DFT (r2SCAN) run on Sc8AsPBi6 (Immm), +1% biaxial strain in the (100) plane finished: DOS near E_F (about ±0.4 eV) = 0.218 states/eV per atom, strain energy = 1.911 meV/atom, mean in-plane stress σ_∥ (positive = tensile) = 1.285 GPa
DFT (LDA) run on Pb2Mg (Pnma) finished: DOS near E_F (about ±0.4 eV) = 0.468 states/eV per atom
MS1 run on InSb4Al2N7 (R3m) finished: DOS near E_F (about ±0.4 eV) = 0.263 states/eV per atom
DFT (r2SCAN) run on Al5Mn3 (Cmmm), +1.5% biaxial strain in the (001) plane, other dimensions held finished: DOS near E_F (about ±0.4 eV) = 0.375 states/eV per atom, maximum local spin moment = 3.074 μB
r2SCAN+D4 run on InGa2NAs2 (P3m1) finished: DOS near E_F (about ±0.4 eV) = 0.119 states/eV per atom
r2SCAN-L run on VMo3B4 (Cmc21), Cmc21 order with 50% unlike pairs finished: DOS near E_F (about ±0.4 eV) = 0.529 states/eV per atom
DFT-PBEsol run on V2ScB6 (P6/mmm) finished: DOS near E_F (about ±0.4 eV) = 0.296 states/eV per atom, G_VRH = 250.9 GPa, isotropic Young's modulus in the Voigt–Reuss–Hill (VRH) scheme = 570.0 GPa, stiffness matrix element C11 = 651.8 GPa, stiffness matrix element C12 = 85.95 GPa, stiffness matrix element C13 = 112.5 GPa
vdW-DF-C09 run on AlMo4W2Ti (R3m), +2% uniaxial strain along [0001] finished: DOS near E_F (about ±0.4 eV) = 0.857 states/eV per atom